First-principles data

With r2SCAN+rVV10, we obtain for rhombohedral CrP₂S₆ (space group R3) (600 K) (remark: metallic, and in good metals electrons carry most of the heat; the lattice part leaves out scattering by electrons, so may be too high) a phonon thermal conductivity (κph) of 3.9 W/m·K, a lattice thermal conductivity κ_pure of isotopically pure material of 3.9 W/m·K, a lattice thermal conductivity of a polycrystal with 100 nm grains of 2.8 W/m·K, a thermal diffusivity of the lattice of 2.0 mm²/s, a volumetric heat capacity at constant volume of 1.91 MJ/(m³ K) and a specific-heat-weighted anharmonic phonon linewidth in percent of frequency of 2.2. With r2SCAN, we obtain for Nd2Zn17 (space group R-3m) a ρ (I ∥ a) at 300 K of 19 uOhm cm and a resistivity ρc at T = 300 K of 16 uOhm cm.